Formula  Symmetry  Functional  Remark  Net moment [μB per atom]
Mg4ZnO5  C2/m  r2SCANh  -  0.00
NdSbO4  P21/c  DFT-r2SCAN  4f moments left out  0.00